Simulation summary

1. surface reaction AlH(ads) → Al(ads) + H(ads) on Mo(110): r²SCAN+rVV10//rev-vdW-DF2 (remark: this method puts whole depositions too far uphill) surface reaction energy ΔE, each adsorbate in its own cell -0.43 eV
2. dissociation step *SiH(CH3)2 → *SiHCH3 + *CH3 on the (0001) facet of Ru: optB88-vdW//rev-vdW-DF2 (remark: not checked against measurements; a bond is so stretched that an adsorbate may be little more than its pieces) surface reaction energy ΔE, each adsorbate in its own cell -0.36 eV